Q: What does optB88-vdW give for Ca3ScNBiSb (C2/c, monoclinic) (remark: doubtful: it includes the strain energy of another functional's geometry)?
A: The mixing energy relative to Ca3ScNSb2 and Ca3ScNBi2 in the Immm structure is 1.315 meV/atom.